| formula | space group | system | functional | result |
|---|---|---|---|---|
| WVO₄ | Pmn2₁, No. 31 | (010) plane strained biaxially by +3% | DFT-PBE | unit-cell parameter a 2.923 Å; unit cell dimension b 9.243 Å; c lattice constant 4.937 Å; density ρ 7.438 g/cm³; average nearest-neighbor distance 1.947 Å; shortest V–neighbor distance in the first coordination shell 1.923 Å |
| Al₂NP | R3m, No. 160 | - | DFT-PBE | unit-cell parameter a 3.481 Å; c lattice constant 17.47 Å; density ρ 2.688 g/cm³; average nearest-neighbor distance 2.040 Å; shortest N–neighbor distance in the first coordination shell 1.911 Å; largest N–ligand distance in the first coordination shell 2.077 Å |
| BaNiAuGa2 | P4/nmm | - | DFT-PBE | unit-cell parameter a 4.491 Å; c lattice constant 10.72 Å |
| Zr₄Al₂CN | P3̄m1, No. 164 | - | DFT-PBEsol | unit-cell parameter a 3.264 Å; c lattice constant 14.35 Å; density ρ 5.579 g/cm³; average nearest-neighbor distance 2.444 Å |